First-principles data

Rh$_6$IrCu in C2/m, no. 12, 193Ir Mössbauer parameters by DFT (r2SCAN) -> iridium isomer shift referenced to metallic iridium 0.83 mm/s
C$_4$H$_{17}$MnN$_3$O$_{10}$S in P$\bar{1}$, no. 2 by r2SCAN+U+rVV10 -> C 2p orbital occupancy per atom 2.4, mean energy of the filled carbon 2p states measured from the valence band edge -5.77 eV, O 2p orbital occupancy per atom 5.0, mean energy of the filled oxygen 2p states measured from the valence band edge -4.95 eV, S 3p orbital occupancy per atom 1.2, mean energy of the filled sulfur 3p states measured from the valence band edge -7.56 eV
Sr$_3$ZnCoO$_6$ in C2/c, no. 15 by hybrid DFT (HSE06) -> calculated energy gap 2.9 eV
FeGa4Al in I4/mcm by DFT (r2SCAN) -> ρ × λ (worst axis) 22.3 ×10⁻¹⁶ Ω m², transport spin polarization 9 %
Zr2PdAl3 in R-3m by DFT (r2SCAN) -> magnetization M 0.3 Bohr magnetons per atom
LiUSiO5 in C2/c by r2SCAN+U shifted to the HSE06 gap -> static refractive index n(0) 1.80, ε$_∞$ 3.24, refractive index n (λ = 589 nm) 1.83, long-wavelength birefringence 0.061, birefringence Δn at 589 nm 0.066, Abbe number (ν$_d$) 35
Na$_4$BaBr$_6$ in Cmcm, no. 63 by r2SCAN+rVV10 -> Ba 5p orbital occupancy per atom 6.0, mean energy of the filled barium 5p states measured from the valence band edge -11.11 eV, Br 4p orbital occupancy per atom 5.8, mean energy of the filled bromine 4p states measured from the valence band edge -1.00 eV
Y$_3$Pt$_2$Sn$_3$ in Cmcm, no. 63 by DFT (r2SCAN) -> Y 4d orbital occupancy per atom 2.0, centre of gravity of the occupied Y 4d states with respect to the Fermi energy -2.44 eV, Pt 5d orbital occupancy per atom 9.0, centre of gravity of the occupied Pt 5d states with respect to the Fermi energy -3.69 eV, Sn 5s orbital occupancy per atom 1.3, centre of gravity of the occupied Sn 5s states with respect to the Fermi energy -8.01 eV